Computed values

[r2SCAN with HSE06 band edges] m-zirconia, Rh on the Zr site (remark: a further charge may be stable; a charge may not be stable; the carriers may be the host's own): most positive stable charge state = 4 e